Calculations on rhombohedral Ca₂Al₃C₄ (R3̄m, rhombohedral) (gap: HSE06, wavelength: 207, period: 100, width: 30, height: 150) with Meep, on r2SCAN with the gap of HSE06 yield an extinction ratio of the wire grid at 207 nm of 39.6 dB and a transmittance of the wire-grid polariser at a wavelength of 207 nm of 28 %.